DFT results

According to DFT (PBEsol), the band of the symmetric C-H stretch of CH3 bonded to C (one mode per cell) at the reacting site after the step Si-H* + Si(nPr)Cl3 → Si-Si(nPr)Cl2* + HCl on Si(100)-(2×1), with one H on each dimer atom (1.2 nm² cell) (remark: the product may have lower forms) has a harmonic wavenumber of 2941 cm-1. According to r2SCAN meta-GGA, the hydrogen-indium pair (H_i–In_Ga) in gallium nitride (charge +1, Cs symmetry, local vibrational mode: the highest of 6, mainly a stretch of N-H) has a harmonic wavenumber of 3270 cm-1, a harmonic wavenumber (D in place of the defect's H) of 2389 cm-1 and a harmonic wavenumber (¹⁵N in place of ¹⁴N at an N 1.03 Å from the defect's H) of 3263 cm-1. At the ωB97X-D3(BJ) level, gaseous GeH2Br (name: bromogermyl radical) shows a harmonic wavenumber (mode 1 of 6 in ascending order) of 319 cm-1, a harmonic wavenumber (mode 2 of 6 in ascending order) of 581 cm-1, a harmonic wavenumber (mode 3 of 6 in ascending order) of 659 cm-1, a harmonic wavenumber (mode 4 of 6 in ascending order) of 846 cm-1, a harmonic wavenumber (mode 5 of 6 in ascending order) of 2113 cm-1 and a harmonic wavenumber (mode 6 of 6 in ascending order) of 2151 cm-1. According to DFT (PBEsol), the band of the torsion of OH bonded to Si (one mode per cell) at the reacting site after the step O-H* + Mo(NtBu)2(NMe2)2 → O-Mo(NtBu)2(NMe2)* + HNMe2 on OH-terminated α-cristobalite SiO2(101) with 4.9 single Si-OH groups per nm² (cell covering 1.6 square nanometres) (remark: such values missed their lab check in r2SCAN+rVV10; the product may have lower forms) has a harmonic wavenumber of 902 cm-1. At the RPBE at r2SCAN's lattice level, interstitial H next to interstitial N in monoclinic HfO2 [P21/c] (charge +2, C1 symmetry, local vibrational mode: the 3rd highest of 4, a bend or wag of H across its bond to N) (remark: the structure may be metastable in r2SCAN) shows a harmonic wavenumber of 1295 cm-1. At the DFT (PBEsol) level, the band of the rock of CH3 bonded to three Ru (the lower in wavenumber of 2 such; one mode per cell) at the reacting site before the step Me* + H* → CH4 (earlier: CH4 dissociates at a bond to H) on clean Ru(0001) (cell covering 1.0 square nanometres) (remark: such values missed their lab check in r2SCAN+rVV10) shows a harmonic wavenumber of 356 cm-1. At the DFT (PBEsol) level, the band of the antisymmetric C-H stretch of CH3 bonded to N (the higher in wavenumber of 2 such; 3 modes per cell) at the reacting site after the step N-H* + Hf(NMe2)4 → N-Hf(NMe2)3* + HNMe2 on β-phase Si3N4 (0001) surface with areal densities of 6.0 NH2/nm² and 6.0 NH/nm² (cell covering 1.5 square nanometres) (remark: such values missed their lab check in r2SCAN+rVV10; the product may have lower forms) shows a harmonic wavenumber (intensity-weighted mean) of 2999 cm-1. According to PBEsol at r2SCAN's lattice, the hydrogen-silicon pair (H_i–Si_C) in 4H-silicon carbide (4H polytype, charge -1, Cs symmetry, local vibrational mode: the 2nd highest of 3) has a harmonic wavenumber of 1424 cm-1. At the RPBE at r2SCAN's lattice level, the oxygen-hafnium pair (O_i–Hf_Al) in α-alumina [No. 167] (charge +1, C1 symmetry, local vibrational mode: the 2nd highest of 2, mainly a stretch of Al-O) (remark: its lab check passed, but had no case like this; may lie within the host's longitudinal optical band) shows a harmonic wavenumber of 903 cm-1. At the rev-vdW-DF2 level, the band of the antisymmetric deformation of GeH3 bonded to Ge (2 modes per cell) at the reacting site before the step GeH3* → GeH* + H2(g) (at the two atoms of one dimer (Ge-GeH3 and Ge-H)) on Ge(001)-(2×1):H surface (termination intact outside the sites involved) (cell covering 2.6 square nanometres) shows a harmonic wavenumber (intensity-weighted mean) of 845 cm-1. According to ωB97X-D3(BJ), gaseous IrI3⁺ (quartet, cation of: iridium triiodide) (remark: a ground state's spin is unsure) has a harmonic wavenumber (mode 1 of 6 in ascending order) of 32 cm-1, a harmonic wavenumber (mode 2 of 6 in ascending order) of 55 cm-1, a harmonic wavenumber (mode 3 of 6 in ascending order) of 56 cm-1, a harmonic wavenumber (mode 4 of 6 in ascending order) of 212 cm-1, a harmonic wavenumber (mode 5 of 6 in ascending order) of 270 cm-1 and a harmonic wavenumber (mode 6 of 6 in ascending order) of 284 cm-1. According to r2SCAN+rVV10, the band of the S-H stretch of SH2 bonded to Zn (the 4th highest in wavenumber of 6 such; one mode per cell) on zinc-blende ZnS(110), with one H2S for each top Zn, a third of them split into SH and H (1.2 nm² cell) has a harmonic wavenumber of 2298 cm-1, an anharmonic wavenumber (Morse estimate) of 2123 cm-1 and a harmonic wavenumber with D in place of H of 1653 cm-1. At the PBEsol at r2SCAN's lattice level, the vacancy-boron pair (VBe–BBe) in wurtzite beryllium oxide (charge +1, C1 symmetry, local vibrational mode: the only one, mainly a stretch of O-B) (remark: its lab check passed, but had no case like this; may lie within the host's longitudinal optical band) shows a harmonic wavenumber of 1097 cm-1. According to r2SCAN+rVV10, a gain peak (mostly the umbrella of CH3 bonded to Si) in the infrared difference spectrum (after less before, reacting groups only, field normal to the surface, 20 cm-1 line width) of the step O-H* + SiMe3(NMe2) → O-SiMe3* + HNMe2 on hydroxylated MgO(111), with 13.1 bridging OH per nm² (cell covering 0.9 square nanometres) (remark: such values missed their lab check in r2SCAN+rVV10; the product may have lower forms) has a harmonic wavenumber of 1260 cm-1. According to HSE06 at r2SCAN's lattice, the hydrogen-carbon pair (H_i–C_O) in cubic indium oxide (charge -1, C1 symmetry, local vibrational mode: the 3rd highest of 4, an asymmetric In-C-In stretch) (remark: its lab check passed, but had no case like this) has a harmonic wavenumber of 699 cm-1. At the RPBE at r2SCAN's lattice level, the hydrogen-hydrogen pair (H_i–H_i) in carbon [No. 227] (charge 0, C3v symmetry, local vibrational mode: the highest of 3, shared by the defect's H and H) shows a harmonic wavenumber of 3765 cm-1. At the DFT (PBEsol) level, the band of the Si-H stretch of SiH bonded to three Ge (mixed with the Si-H stretch of SiH bonded to two Ge and Si; one mode per cell) on H:Si0.5Ge0.5(100)-2×1 with both atoms of every dimer singly H-terminated (cell covering 1.2 square nanometres) (remark: one random arrangement of the alloy) shows a harmonic wavenumber of 2094 cm-1.